According to HISS, Ce2O2Te [I4/mmm] has a maximum local spin moment of 0.918 μB.
At the MACE-MPA-0 (machine-learned potential) level, PdNi7Si8 [Cm] (remark: without LO-TO splitting) shows an ω_max(Γ) of 374 cm-1.
According to SevenNet-l3i5 (machine-learned potential), CdHg3Zn3Te7 [R3m] (-1.2% biaxial strain parallel to (0001)) has a volume per atom of 33.0 Å³ per atom.
At the HSE06 hybrid DFT level, TiAgCo2 [P4/mmm] (remark: doubtful: it includes the strain energy of another functional's geometry) shows a heat of formation of 0.02 eV per atom.